Computed values

Within r²SCAN+rVV10 shifted to the HSE06 gap, monoclinic SnCs4O4 (P2_1/c) is found to have a refractive index at 589 nm (along a) of 1.82, a refractive index at 589 nm (along b) of 1.82 and a refractive index at 589 nm (perpendicular to the ab plane) of 1.84. Within r²SCAN+rVV10 shifted to the HSE06 gap, monoclinic SnH2F4 (Cc) is found to have a refractive index at 589 nm (at 33° from c) of 1.58, a refractive index at 589 nm (along b) of 1.59 and a refractive index at 589 nm (at 21° from a) of 1.65.